First-principles data

SiH(NMe2)3 adsorbed on hydroxylated bixbyite Y2O3(111), with 3.1 bridging OH per nm², associative (non-dissociative) adsorption at 0.52 nm⁻²
functional: r2SCAN+rVV10
shortest adsorbate–surface N–Y distance: 2.73 Å
shortest adsorbate–surface H–Y distance: 2.40 Å
shortest adsorbate–surface Si–O distance: 1.67 Å
maximum change in Si–H bond length upon adsorption: 0.193 Å
maximum change in Si–N bond length upon adsorption: 0.113 Å
maximum change in C–H bond length upon adsorption: 0.017 Å

dehydrated amorphous SiO₂ with strained, exposed Si sites and 1.4 free OH/nm², O atom (bonded to C and Si, and to Si of the surface; O-C 1.43 Å, O-Si 1.85 Å, O-surface Si 1.87 Å) of intact adsorbed Si(nPr)(OMe)3, 0.69 nm⁻² coverage
functional: PBEsol ΔSCF on r2SCAN+rVV10 geometries
remark: not checked against measurements; one small patch, and a learned potential made the glass; the surface is metastable, as it has a lower form
core-level O 1s binding-energy shift (relative to O bonded to C and Si in gaseous Si(nPr)(OMe)3): 1.20 eV

SF₆-adsorbed hydroxylated m-ZrO₂ (-111) surface, 4.5 bridging OH groups/nm², associative (non-dissociative) adsorption at 0.75 nm⁻²
functional: HSE06-D3//r2SCAN+rVV10
remark: not checked against measurements
binding energy to the surface (negative if bound): -0.39 eV

monoclinic HfO₂ [P2₁/c, No. 14], Li substituting for Hf, N↑ − N↓ equivalent to 1 μB at q = 0 and 0 μB at q = -1
functional: r2SCAN meta-GGA
remark: from an extrapolated curve; such values missed their lab check
Franck–Condon relaxation energy in charge state 0 after a vertical transition from charge state -1: 1.08 eV
SHR in charge state 0, from the geometry of charge state -1: 34

ZrO₂ (polar orthorhombic Pca2₁) doped with Yb on 12.5% of the cation sublattice and charge-balanced by vacancies on 3.12% of O sites, unstressed, one Zr₂₈Yb₄O₆₂ special quasi-random structure, single-domain, long axis labelled 1, positive 3 along the polarization relative to the fluorite parent phase
functional: DFT-LDA
remark: not checked against measurements; the polar phase is strongly distorted; uncertain, as one strain is very soft; functionals disagree widely; the atoms moved further after the cell was relaxed, which leaves some stress
piezoelectric strain coefficient d33: 2.7 pm/V

amorphous multicomponent oxide with In, Ga and Zn cations in a mole ratio of 2:1:3, Zn atom (bonded to 4 O; 3.55 Å from the defect) at an O vacancy holding one H (charge -1; as H on metal; the missing O was bonded to 1 In and 2 Zn; nearest metals Zn at 1.9 Å, Zn at 2.2 Å, In at 2.4 Å, In at 2.8 Å and Zn at 3.1 Å)
functional: r2SCAN meta-GGA
remark: not checked against measurements; a learned potential made the glass; it may ionize in a larger cell; metals trap two of the electrons, and in HSE06 such forms are almost never as stable as charge +1; without the cell's charged background, about 0.2 eV higher per unit of positive charge; with the core hole its sign may differ
initial-state Zn 1s core-level binding energy shift relative to the Zn average in the defect-free film: 0.04 eV
ΔEB(Zn 1s, initial state) with respect to the same site in the defect-free cell: -0.08 eV

gaseous TiHF2, name: difluorohydridotitanium
functional: ωB97M-V//ωB97X-D3(BJ)
remark: not checked against measurements
vertical ionization energy: 9.46 eV
adiabatic IP: 9.05 eV
vertical first electron affinity: 0.85 eV
adiabatic electron affinity: 1.14 eV
anion vertical electron detachment energy (VEDE): 1.41 eV

Rh(111) surface, no adsorbates or surface termination groups, reaction F* + H* → HF (ligand's removal by adsorbed hydrogen; following HF → F* + H*), surface cell area 0.99 nm²
functional: r2SCAN+rVV10
remark: r2SCAN+rVV10's magnetism here may be an artefact
q_Bader of the reacting F atom at the TS: -0.62 e
q_Bader of the reacting H atom at the TS: 0.24 e

amorphous InGaZnO₄ quenched at 270 K/ps, O atom (bonded to 1 Ga and 3 Zn; 3.68 Å from the defect) at interstitial H (charge +1; as a hydroxyl; nearest metals Ga at 2.5 Å, Ga at 2.6 Å, Ga at 2.7 Å, In at 2.8 Å and Zn at 2.8 Å)
functional: r2SCAN meta-GGA
remark: not checked against measurements; a learned potential made the glass; without the cell's charged background, about 0.2 eV higher per unit of positive charge; with the core hole its sign may differ
initial-state O 1s core-level binding energy shift relative to the O average in the defect-free film: -0.07 eV
ΔEB(O 1s, initial state) with respect to the same site in the defect-free cell: 0.09 eV

amorphous TiO₂ surface with an OH density of 4.1 nm⁻², (2,4-dimethylpentadienyl)(ethylcyclopentadienyl)ruthenium adsorbed, 1.46 nm² surface unit cell
functional: transition-state theory on rev-vdW-DF2//r2SCAN+rVV10
remark: not checked against measurements; one patch of a glass that a learned potential made
Ea(molecular desorption, 250 °C) in the Arrhenius rate law: 1.14 eV
log10 of the rate constant for non-dissociative desorption in s⁻¹ at 150 °C: 4.3
log10 of the rate constant for non-dissociative desorption in s⁻¹ at 250 °C: 6.9
log10 of the rate constant for non-dissociative desorption in s⁻¹ at 350 °C: 8.7
log10 of the rate constant for non-dissociative desorption in s⁻¹ at 450 °C: 9.9

the gas-phase dissociation Mo(CO)3(PH3) → Mo(CO)2(PH3) + CO
functional: r2SCAN-D4//ωB97X-D3(BJ)
remark: not checked against measurements
0 K bond dissociation energy: 2.15 eV

amorphous multicomponent oxide with In, Ga and Zn cations in a mole ratio of 1:3:2, O atom (neighbours Ga at 1.96 Å (which has 5 O), Zn at 1.97 Å (4 O), Zn at 1.98 Å (5 O), Zn at 2.06 Å (4 O); 3.55 Å from the defect) at an O vacancy (charge 0; the missing O was bonded to 1 In, 1 Ga and 2 Zn; nearest metals Ga at 1.4 Å, Zn at 1.4 Å, In at 2.5 Å, Zn at 2.7 Å and Zn at 3.4 Å), smeared by 1 eV, energy axis anchored to the peak position measured for ZnO
functional: r2SCAN with half a core hole
remark: not checked against measurements; a learned potential made the glass
absolute height of the 1st of 2 peaks in the oxygen K-edge absorption spectrum: 1.06 Mb
absolute height of the 2nd of 2 peaks in the oxygen K-edge absorption spectrum: 1.03 Mb

gaseous ZrCl, name: zirconium monochloride
functional: B2GP-PLYP-D3(BJ)//ωB97X-D3(BJ)
remark: not checked against measurements; spin-contaminated
anion vertical electron detachment energy (VEDE): 1.11 eV

one Re atom on a free-standing pristine WSe₂ monolayer with the trigonal prismatic 1H structure
functional: RPBE on r2SCAN+rVV10 geometries
remark: not checked against measurements; a lower state that displaces an atom of the sheet isn't counted
through-plane migration barrier across the sheet from the deepest site: 0.74 eV

gaseous HfCl3I, name: trichloroiodohafnium
functional: CCSD(T)//ωB97X-D3(BJ)
remark: not checked against measurements
vertical ionization energy: 10.26 eV
adiabatic IP: 9.94 eV
adiabatic electron affinity: 1.25 eV

planar-constrained hexagonal h-GaN with 25% of the cations replaced by Sc, 0 GPa, Ga₃₆Sc₁₂N₄₈ quasirandom supercell, single configuration
functional: HSE06 on r2SCAN+rVV10 geometries
remark: not checked against measurements
valence-band maximum relative to that of the wurtzite phase, aligned at the anions: 0.81 eV
ΔEc relative to wurtzite (anion-aligned): -0.03 eV

self-trapped holes (a peroxide at charge +2) in amorphous In-Ga-Zn oxide (In:Ga:Zn = 2:1:1), on atoms within a few Å of an O site at the top of the valence band, originally bonded to Ga at 1.84 Å, Zn at 1.87 Å, Zn at 1.89 Å
functional: HISS
remark: a learned potential made the glass; not checked against measurements, and a related check on crystals missed; a single hole may be bound too weakly; one site in one model
effective Hubbard correlation energy U of the defect: -0.49 eV

SiN(C(CH3)(NCH3))(CH3) adsorbed on Si-terminated CoSi2(111)
functional: optB88-vdW//rev-vdW-DF2
remark: the same calculation in rev-vdW-DF2 missed its lab check
formation energy referenced to gas-phase CH₄, NH₃, SiH₄ and H₂: 2.38 eV

4H-SiC(000-1) with bilayer-height steps and H termination away from the reaction site, reaction B(CH3)3(g) → B(CH3)2* + CH3* (dissociative adsorption) at two neighbouring atoms of a step's edge (bare Si and bare Si), surface cell area 2.62 nm²
functional: r2SCAN+rVV10
zero-point vibrational energy (ZPVE) correction to the barrier height, measured from the adsorbed state: -0.03 eV

Cu(PF₃) + Cl⁺ + 2e⁻ channel in the electron ionization of gas-phase CuCl(PF₃)
functional: B2GP-PLYP-D3(BJ)//ωB97X-D3(BJ)
remark: not checked against measurements
minimum energy thermochemically required for the reaction at 0 K: 17.92 eV

bond-breaking step that turns adsorbed SiH₃ into adsorbed SiH₂ plus hydrogen adatom on Co/Si-terminated CoSi(100)
functional: optB88-vdW//rev-vdW-DF2
remark: not checked against measurements
reaction energy with each species adsorbed separately: 0.09 eV

amorphous In-Zn oxide (In:Zn = 1:2), In atom (neighbours O at 2.07, 2.14, 2.17 and 2.33 Å; nearest metal Zn at 3.01 Å; 2.53 Å from the defect) at an O vacancy (charge +1; the missing O was bonded to 1 In and 3 Zn; nearest metals Zn at 1.9 Å, Zn at 2.5 Å, In at 2.5 Å, Zn at 2.7 Å and Zn at 3.0 Å)
functional: LAK on r2SCAN geometries
remark: not checked against measurements; a learned potential made the glass; the isotropic part lacks core polarization; this form is never the stable one in HSE06
isotropic part of the ¹¹⁵In hyperfine tensor: 1696 MHz
weakest principal hyperfine coupling to the indium-115 nucleus: 1633 MHz
¹¹⁵In hyperfine interaction along the principal axis of second-strongest coupling: 1636 MHz
¹¹⁵In HFCC (largest-magnitude principal component): 1819 MHz

isolated system of one neutral iron atom and one neutral krypton atom, energies in the center-of-mass system, collision at zero impact parameter, lowest state found
functional: scalar-relativistic CCSD(T)
remark: not checked against measurements
distance of closest approach at 30 eV: 1.315 Å
distance of closest approach at 100 eV: 1.029 Å
distance of closest approach at 300 eV: 0.801 Å
distance of closest approach at 1000 eV: 0.573 Å
distance of closest approach at 3000 eV: 0.3965 Å

dissociative electron capture by gaseous NFCl to give NF + Cl⁻
functional: r2SCAN-D4//ωB97X-D3(BJ)
remark: not checked against measurements
minimum energy thermochemically required for the reaction at 0 K: -1.45 eV

dissociation of adsorbed CH₃CH(CH₃)CH₂CH(CH₃)CH₃ into adsorbed CH₃CH(CH₃)CH₂C(CH₃)CH₃ and H on Ru(10-15)
functional: optB88-vdW//rev-vdW-DF2
remark: the same calculation in rev-vdW-DF2 missed its lab check
activation energy from the adsorbed reactant: 0.65 eV
ETS relative to the gas-phase reactant: -0.47 eV

gas-phase ligand exchange Ni(CH2CHCH2)Cp + AlCl3 → Ni(CH2CHCH2)Cl + AlCpCl2
functional: ωB97M-V//ωB97X-D3(BJ)
remark: not checked against measurements
enthalpy of reaction at 298 K: 96.3 kJ/mol
reaction free energy ΔG at 100 °C and 1 bar: 83.3 kJ/mol
reaction free energy ΔG at 200 °C and 1 bar: 80.0 kJ/mol
reaction free energy ΔG at 300 °C and 1 bar: 76.8 kJ/mol
reaction free energy ΔG at 400 °C and 1 bar: 73.7 kJ/mol

vapor-phase elimination of atomic O from SOF₄ to give SF₄
functional: PBE0-D3(BJ)//ωB97X-D3(BJ)
remark: not checked against measurements
0 K bond dissociation energy: 3.65 eV

Cu₂O(100) with 5.6×10¹⁴ cm⁻² bridging OH (copper native oxide model), reaction HfCl4 → HfCl3* + Cl* at a full inhibitor layer of butanethiol (bound by BuSH + OH* → C4H9S* + H2O; 5.6 per nm²), 1.43 nm² surface unit cell
functional: HSE06-D3(BJ)//r2SCAN+rVV10
remark: not checked against measurements; from a constrained structure, not a true saddle
transition-state energy referenced to the reactants at infinite separation: 3.21 eV
Ea from the adsorbed state: 3.60 eV
shift of the transition-state energy by the inhibitor, inhibited less uninhibited surface, each at its best site: 4.49 eV

gas-phase reaction SeH(NHMe) → Se + MeNH2
functional: transition-state theory on ωB97M(2)//PBE0-D3(BJ)
remark: not checked against measurements; the products need a change of spin
lg(k∞/s⁻¹) at T = 200 °C: -3.5
lg(k∞/s⁻¹) at T = 300 °C: -0.5
lg(k∞/s⁻¹) at T = 400 °C: 1.5

β-Si₃N₄, P substituting for Si next to a missing Si atom, charge -3, atom: P with 4 N at 1.50 to 1.72 Å, part of the defect
functional: HSE06 ΔSCF on r2SCAN geometries
remark: such values missed their lab check, which had only other elements
P 2p core-level binding energy shift relative to substitutional P on the Si site in charge state +1: -2.92 eV

bond-breaking step that turns adsorbed SiH₂F into adsorbed SiHF plus hydrogen adatom on Ni/Si-terminated NiSi(111)
functional: r2SCAN+rVV10//rev-vdW-DF2
remark: the same calculation in rev-vdW-DF2 missed its lab check
activation energy from the adsorbed reactant: 0.30 eV

OSG network (SiCOH) of composition Si₂₇C₁₈O₄₅H₅₄ with 1.5 silicon atoms per CH3 group, reaction Si-CH3 + HBr → Si-Br + CH4 of one molecule with one Si-CH3 bond, attack on Si bonded to 3 O and 1 C, cleaving one typical 1.85 Å bond to C that carries 3 H and 1 Si, at 108°, 112° and 113° to that bond
functional: transition-state theory on r2SCAN+rVV10
remark: not checked against measurements; the glass is a bond-switching model; a higher saddle may lie on the way; no tunnelling or back reaction
log10 of the pre-exponential factor in s⁻¹ at 25 °C, including the zero-point contribution: 11.8
log₁₀ k (k in s⁻¹, from the reactant complex, 400 °C): -0.8
log10 per-bond rate (s⁻¹, equilibrated with 1 bar of gas, 400 °C): -5.9
log10 of the pre-exponential factor in s⁻¹ at 400 °C, including the zero-point contribution: 12.2
log₁₀ k (k in s⁻¹, from the reactant complex, 900 °C): 4.9
log10 per-bond rate (s⁻¹, equilibrated with 1 bar of gas, 900 °C): -1.0